Computed values

Tb5Al4C6H2 (R-3m) / r²SCAN / volume: 13.7 Å³ per atom
SnSe, doped with 10^20.4 cm⁻³ Na, grown at 700 °C with anion share 1 / r2SCAN / log10 of the holes per cm³: 20.53 / log10 of the compensating charge per cm³: 16.68 / log10 of the solubility per cm³: 20.67 / supersaturation: -0.115 eV
rocksalt LaSb (Fm-3m) / r²SCAN / net magnetic moment: 0.00 μB per atom
GaP, doped with 10^18.4 cm⁻³ Mg, grown at 950 °C with anion share 0.5 and 10^−1 bar of hydrogen, annealed at 550 °C / HSE (33% exact exchange) with charged-cell correction / acceptor level: 0.0392 eV
BaAs4O6Te (P6/mmm), (0001) surface plane / HSE06, with the vacuum from r2SCAN+rVV10 / ionisation energy by HSE06 at the most stable face: 5.20 eV / electron affinity by HSE06: 3.86 eV
Ni2Si (P-62m) / r²SCAN / density: 7.51 g/cm³ / cohesive energy: 5.17 eV/atom / states at Fermi level: 0.298 per eV per atom [expt.: Ni2Si (Pnma): density 7.4 g/cm³ (300 K)]
LiCaBi (Pnma) / r²SCAN / density: 5.45 g/cm³ / energy above competing phases: -80 meV/atom / cohesive energy: 2.95 eV/atom
Cs2IBr (Fm-3m) / r2SCAN+rVV10 / net magnetic moment: 0.00 μB per atom